crystal & symmetry & method & remark & result \\
\hline
CsRbS & P42/mmc & DFT-PBEsol & - & hole effective mass mh* harmonically averaged over directions 1.867 m₀; Hill-averaged shear modulus GH 6.65 GPa; VRH Young's modulus 17.60 GPa; C11 25.37 GPa; C12 14.01 GPa \\
YNbO4 & F-43m & DFT-HSE06 & doubtful & hole effective mass mh* harmonically averaged over directions 2.271 m₀ \\
InYTe2 & R3m & vdW-DF2 & - & hole effective mass mh* harmonically averaged over directions 0.245 m₀ \\
Ba2AsTaO6 & Fm-3m & DFT-r2SCAN & - & hole effective mass mh* harmonically averaged over directions 0.324 m₀ \\
CsRb2Au3P2 & R-3m & DFT-PBEsol & - & hole effective mass mh* harmonically averaged over directions 0.646 m₀; Hill-averaged shear modulus GH 9.55 GPa; VRH Young's modulus 25.28 GPa; C11 33.21 GPa; C12 12.18 GPa \\
Cs3GaF6 & P-1 & WC & doubtful & hole effective mass mh* harmonically averaged over directions 4.259 m₀ \\
Mg2Cd2BeTe5 & R3m & DFT-r2SCAN & - & hole effective mass mh* harmonically averaged over directions 0.339 m₀ \\
ordered LiInSe1.5Te0.5 & C2 & DFT-r2SCAN & - & hole effective mass mh* harmonically averaged over directions 0.469 m₀ \\
MgInGaTe2S2 & P1 & TASK & - & hole effective mass mh* harmonically averaged over directions 0.514 m₀ \\
KZnSO4F & C2/c & PBEsol+D3 & - & hole effective mass mh* harmonically averaged over directions 2.592 m₀ \\
MgSiO3 & P21/m & r²SCAN+D3(BJ) & - & hole effective mass mh* harmonically averaged over directions 4.955 m₀ \\
LiMg2GaS4 & I-42m & DFT-r2SCAN & - & hole effective mass mh* harmonically averaged over directions 0.754 m₀ \\